First-principles data

gaseous Ti(OMe)4(OMe2)⁺, doublet, cation of: (dimethyl ether)tetramethoxotitanium; ωB97X-D3(BJ); Hirshfeld charge q(Ti) 0.62 e; min. Hirshfeld charge, single OCH3 ligand -0.09 e; maximum methoxo ligand charge (Hirshfeld) 0.27 e; Hirshfeld charge on the dimethyl ether ligand 0.35 e; Hirshfeld atomic spin population of titanium -0.01; lowest Hirshfeld spin density on a single methoxy group 0.01